formula	space group	system	theory	result
cesium copper vanadium telluride CsCu2VTe4	C2, monoclinic	temperature: 600, bands: hse06, carriers: holes, doping: 19	AMSET without the carriers' screening of phonons (r²SCAN's bands fitted to HSE06's, with spin-orbit coupling)	Seebeck coefficient with 10¹⁹ holes per cm³ at 600 K by AMSET 406 μV/K; peak power factor with holes at 600 K by AMSET 6.8 μW/(cm K²); peak power factor with holes at 600 K by AMSET along the best axis 10.5 μW/(cm K²); ratio of the best axis's peak power factor with holes at 600 K by AMSET to the worst axis's at that doping 7.1; peak figure of merit with holes at 600 K for an assumed lattice 0.32
cadmium iodide CdI	P6_3/mmc, hexagonal	temperature: 600, bands: hse06, carriers: holes, doping: 19	AMSET without the carriers' screening of phonons (r²SCAN's bands fitted to HSE06's, with spin-orbit coupling)	Seebeck coefficient with 10¹⁹ holes per cm³ at 600 K by AMSET 410 μV/K; peak power factor with holes at 600 K by AMSET 3.6 μW/(cm K²); peak power factor with holes at 600 K by AMSET along the best axis 8.3 μW/(cm K²); ratio of the best axis's peak power factor with holes at 600 K by AMSET to the worst axis's at that doping 6.1; peak figure of merit with holes at 600 K for an assumed lattice 0.19
bismuth niobium telluride Bi2Nb3Te5	R3m, rhombohedral	-	AMSET without the carriers' screening of phonons (r²SCAN's bands fitted to HSE06's, with spin-orbit coupling)	Seebeck coefficient with 10¹⁹ holes per cm³ at 600 K by AMSET 488 μV/K; rate at which polar phonons scatter holes in the pure crystal at 600 K 20.9 per ps; share of polar phonons in the pure crystal's scattering of holes at 600 K 83 %; conductivity with 10¹⁹ holes per cm³ at 600 K by AMSET 58 S/cm
spinel CdIn2Se4	Fd-3m, cubic	temperature: 600, bands: hse06, carriers: holes, doping: 19	AMSET without the carriers' screening of phonons (r²SCAN's bands fitted to HSE06's, with spin-orbit coupling)	Seebeck coefficient with 10¹⁹ holes per cm³ at 600 K by AMSET 543 μV/K; peak power factor with holes at 600 K by AMSET 9.6 μW/(cm K²); peak power factor with holes at 600 K by AMSET along the best axis 9.6 μW/(cm K²); ratio of the best axis's peak power factor with holes at 600 K by AMSET to the worst axis's at that doping 1.0; peak figure of merit with holes at 600 K for an assumed lattice 0.49
CdZnTe2	R3m	temperature: 600, bands: hse06, carriers: holes, doping: 19	AMSET without the carriers' screening of phonons (r²SCAN's bands fitted to HSE06's, with spin-orbit coupling)	Seebeck coefficient with 10¹⁹ holes per cm³ at 600 K by AMSET 351 μV/K; peak power factor with holes at 600 K by AMSET 11.5 μW/(cm K²); peak power factor with holes at 600 K by AMSET along the best axis 12.8 μW/(cm K²); ratio of the best axis's peak power factor with holes at 600 K by AMSET to the worst axis's at that doping 1.4; peak figure of merit with holes at 600 K for an assumed lattice 0.44
mercury zinc sulfide Hg3ZnS4	I-42m, tetragonal	temperature: 600, bands: hse06, carriers: holes, doping: 19	AMSET without the carriers' screening of phonons (r²SCAN's bands fitted to HSE06's, with spin-orbit coupling)	Seebeck coefficient with 10¹⁹ holes per cm³ at 600 K by AMSET 476 μV/K; peak power factor with holes at 600 K by AMSET 15.8 μW/(cm K²); peak power factor with holes at 600 K by AMSET along the best axis 16.0 μW/(cm K²); ratio of the best axis's peak power factor with holes at 600 K by AMSET to the worst axis's at that doping 1.0; peak figure of merit with holes at 600 K for an assumed lattice 0.58
magnesium cadmium antimonide Mg3CdSb8	C222, orthorhombic	temperature: 600, bands: hse06, carriers: holes, doping: 19	AMSET without the carriers' screening of phonons (r²SCAN's bands fitted to HSE06's, with spin-orbit coupling)	Seebeck coefficient with 10¹⁹ holes per cm³ at 600 K by AMSET 455 μV/K; peak power factor with holes at 600 K by AMSET 41.1 μW/(cm K²); peak power factor with holes at 600 K by AMSET along the best axis 47.7 μW/(cm K²); ratio of the best axis's peak power factor with holes at 600 K by AMSET to the worst axis's at that doping 1.5; peak figure of merit with holes at 600 K for an assumed lattice 1.37
Hg2As3P	P2_1, monoclinic	temperature: 600, bands: hse06, carriers: holes, doping: 19	AMSET without the carriers' screening of phonons (r²SCAN's bands fitted to HSE06's, with spin-orbit coupling)	Seebeck coefficient with 10¹⁹ holes per cm³ at 600 K by AMSET 435 μV/K; peak power factor with holes at 600 K by AMSET 25.4 μW/(cm K²); peak power factor with holes at 600 K by AMSET along the best axis 33.2 μW/(cm K²); ratio of the best axis's peak power factor with holes at 600 K by AMSET to the worst axis's at that doping 2.0; peak figure of merit with holes at 600 K for an assumed lattice 0.98
thallium yttrium telluride TlYTe2	R-3m, rhombohedral	temperature: 600, bands: hse06, carriers: holes, doping: 19	AMSET without the carriers' screening of phonons (r²SCAN's bands fitted to HSE06's, with spin-orbit coupling)	Seebeck coefficient with 10¹⁹ holes per cm³ at 600 K by AMSET 190 μV/K; peak power factor with holes at 600 K by AMSET 3.1 μW/(cm K²); peak power factor with holes at 600 K by AMSET along the best axis 3.8 μW/(cm K²); ratio of the best axis's peak power factor with holes at 600 K by AMSET to the worst axis's at that doping 1.3; peak figure of merit with holes at 600 K for an assumed lattice 0.16
changchengite (BiIrS)	-	temperature: 600, bands: hse06, carriers: holes, doping: 19	AMSET without the carriers' screening of phonons (r²SCAN's bands fitted to HSE06's, with spin-orbit coupling)	Seebeck coefficient with 10¹⁹ holes per cm³ at 600 K by AMSET 412 μV/K; peak power factor with holes at 600 K by AMSET 55.0 μW/(cm K²); peak power factor with holes at 600 K by AMSET along the best axis 55.0 μW/(cm K²); ratio of the best axis's peak power factor with holes at 600 K by AMSET to the worst axis's at that doping 1.0; peak figure of merit with holes at 600 K for an assumed lattice 1.63
AgP2	P21/c	temperature: 600, bands: hse06, carriers: holes, doping: 19	AMSET without the carriers' screening of phonons (r²SCAN's bands fitted to HSE06's, with spin-orbit coupling)	Seebeck coefficient with 10¹⁹ holes per cm³ at 600 K by AMSET 325 μV/K; peak power factor with holes at 600 K by AMSET 32.6 μW/(cm K²); peak power factor with holes at 600 K by AMSET along the best axis 40.2 μW/(cm K²); ratio of the best axis's peak power factor with holes at 600 K by AMSET to the worst axis's at that doping 2.1; peak figure of merit with holes at 600 K for an assumed lattice 1.09
cesium bismuth antimonide CsBiSb	C2/m, monoclinic	temperature: 600, bands: hse06, carriers: holes, doping: 19	AMSET without the carriers' screening of phonons (r²SCAN's bands fitted to HSE06's, with spin-orbit coupling)	Seebeck coefficient with 10¹⁹ holes per cm³ at 600 K by AMSET 347 μV/K
CdHfN2	R-3m	temperature: 600, bands: hse06, carriers: holes, doping: 19	AMSET without the carriers' screening of phonons (r²SCAN's bands fitted to HSE06's, with spin-orbit coupling)	Seebeck coefficient with 10¹⁹ holes per cm³ at 600 K by AMSET 456 μV/K; peak power factor with holes at 600 K by AMSET 25.0 μW/(cm K²); peak power factor with holes at 600 K by AMSET along the best axis 26.0 μW/(cm K²); ratio of the best axis's peak power factor with holes at 600 K by AMSET to the worst axis's at that doping 1.1; peak figure of merit with holes at 600 K for an assumed lattice 0.88
Pb2SeS	R-3m, rhombohedral	temperature: 600, bands: hse06, carriers: holes, doping: 19	AMSET without the carriers' screening of phonons (r²SCAN's bands fitted to HSE06's, with spin-orbit coupling)	Seebeck coefficient with 10¹⁹ holes per cm³ at 600 K by AMSET 209 μV/K; peak power factor with holes at 600 K by AMSET 11.0 μW/(cm K²); peak power factor with holes at 600 K by AMSET along the best axis 11.1 μW/(cm K²); ratio of the best axis's peak power factor with holes at 600 K by AMSET to the worst axis's at that doping 1.0; peak figure of merit with holes at 600 K for an assumed lattice 0.44
GeWO4	P2_13, cubic	temperature: 600, bands: hse06, carriers: holes, doping: 19	AMSET without the carriers' screening of phonons (r²SCAN's bands fitted to HSE06's, with spin-orbit coupling)	Seebeck coefficient with 10¹⁹ holes per cm³ at 600 K by AMSET 578 μV/K; peak power factor with holes at 600 K by AMSET 1.3 μW/(cm K²); peak power factor with holes at 600 K by AMSET along the best axis 1.3 μW/(cm K²); ratio of the best axis's peak power factor with holes at 600 K by AMSET to the worst axis's at that doping 1.0; peak figure of merit with holes at 600 K for an assumed lattice 0.07
AgAlTe2	I-42d	temperature: 600, bands: hse06, carriers: holes, doping: 19	AMSET without the carriers' screening of phonons (r²SCAN's bands fitted to HSE06's, with spin-orbit coupling)	Seebeck coefficient with 10¹⁹ holes per cm³ at 600 K by AMSET 356 μV/K; peak power factor with holes at 600 K by AMSET 16.0 μW/(cm K²); peak power factor with holes at 600 K by AMSET along the best axis 16.8 μW/(cm K²); ratio of the best axis's peak power factor with holes at 600 K by AMSET to the worst axis's at that doping 1.2; peak figure of merit with holes at 600 K for an assumed lattice 0.53
CuSbTe2	P3m1	-	AMSET without the carriers' screening of phonons (r²SCAN's bands fitted to HSE06's, with spin-orbit coupling)	Seebeck coefficient with 10¹⁹ holes per cm³ at 600 K by AMSET 347 μV/K; rate at which polar phonons scatter holes in the pure crystal at 600 K 69.6 per ps
copper gold tungsten telluride CuAuWTe4	P-42c, tetragonal	temperature: 600, bands: hse06, carriers: holes, doping: 19	AMSET without the carriers' screening of phonons (r²SCAN's bands fitted to HSE06's, with spin-orbit coupling)	Seebeck coefficient with 10¹⁹ holes per cm³ at 600 K by AMSET 362 μV/K; peak power factor with holes at 600 K by AMSET 24.3 μW/(cm K²); peak power factor with holes at 600 K by AMSET along the best axis 26.8 μW/(cm K²); ratio of the best axis's peak power factor with holes at 600 K by AMSET to the worst axis's at that doping 1.4; peak figure of merit with holes at 600 K for an assumed lattice 0.74
cesium iridium sulfide CsIr5S8	C2/m, monoclinic	temperature: 600, bands: hse06, carriers: holes, doping: 19	AMSET without the carriers' screening of phonons (r²SCAN's bands fitted to HSE06's, with spin-orbit coupling)	Seebeck coefficient with 10¹⁹ holes per cm³ at 600 K by AMSET 583 μV/K; peak power factor with holes at 600 K by AMSET 15.3 μW/(cm K²); peak power factor with holes at 600 K by AMSET along the best axis 29.5 μW/(cm K²); ratio of the best axis's peak power factor with holes at 600 K by AMSET to the worst axis's at that doping 6.7; peak figure of merit with holes at 600 K for an assumed lattice 0.71
Ba2AgP	Fm-3m	temperature: 600, bands: hse06, carriers: holes, doping: 19	AMSET without the carriers' screening of phonons (r²SCAN's bands fitted to HSE06's, with spin-orbit coupling)	Seebeck coefficient with 10¹⁹ holes per cm³ at 600 K by AMSET 442 μV/K; peak power factor with holes at 600 K by AMSET 95.7 μW/(cm K²); peak power factor with holes at 600 K by AMSET along the best axis 95.7 μW/(cm K²); ratio of the best axis's peak power factor with holes at 600 K by AMSET to the worst axis's at that doping 1.0; peak figure of merit with holes at 600 K for an assumed lattice 1.61
LiZrPtIn intermetallic	F-43m, cubic	temperature: 600, bands: hse06, carriers: holes, doping: 19	AMSET without the carriers' screening of phonons (r²SCAN's bands fitted to HSE06's, with spin-orbit coupling)	Seebeck coefficient with 10¹⁹ holes per cm³ at 600 K by AMSET 591 μV/K; peak power factor with holes at 600 K by AMSET 83.7 μW/(cm K²); peak power factor with holes at 600 K by AMSET along the best axis 83.7 μW/(cm K²); ratio of the best axis's peak power factor with holes at 600 K by AMSET to the worst axis's at that doping 1.0; peak figure of merit with holes at 600 K for an assumed lattice 2.25
IrZnGa2	P42nm	temperature: 600, bands: hse06, carriers: holes, doping: 19	AMSET without the carriers' screening of phonons (r²SCAN's bands fitted to HSE06's, with spin-orbit coupling)	Seebeck coefficient with 10¹⁹ holes per cm³ at 600 K by AMSET 319 μV/K; peak power factor with holes at 600 K by AMSET 18.9 μW/(cm K²); peak power factor with holes at 600 K by AMSET along the best axis 33.1 μW/(cm K²); ratio of the best axis's peak power factor with holes at 600 K by AMSET to the worst axis's at that doping 2.8; peak figure of merit with holes at 600 K for an assumed lattice 0.75
Ag2ZnSiTe4	I-42m, tetragonal	temperature: 600, bands: hse06, carriers: holes, doping: 19	AMSET without the carriers' screening of phonons (r²SCAN's bands fitted to HSE06's, with spin-orbit coupling)	Seebeck coefficient with 10¹⁹ holes per cm³ at 600 K by AMSET 315 μV/K; peak power factor with holes at 600 K by AMSET 14.4 μW/(cm K²); peak power factor with holes at 600 K by AMSET along the best axis 16.0 μW/(cm K²); ratio of the best axis's peak power factor with holes at 600 K by AMSET to the worst axis's at that doping 1.5; peak figure of merit with holes at 600 K for an assumed lattice 0.49
silver tantalum telluride Ag3TaTe4	P-43m, cubic	temperature: 600, bands: hse06, carriers: holes, doping: 19	AMSET without the carriers' screening of phonons (r²SCAN's bands fitted to HSE06's, with spin-orbit coupling)	Seebeck coefficient with 10¹⁹ holes per cm³ at 600 K by AMSET 376 μV/K